First-principles data

r²SCAN+SOC predicts that the (100) surface of BaMgS2 (Pnma) (7.1 Å film) has an electron affinity of 3.28 eV.
HSE06+D3 predicts that a two-dimensional (2D) nanosheet of monoclinic BiSBr (P2₁/m, no. 11) (5-layer) has an electron affinity of 4.74 eV.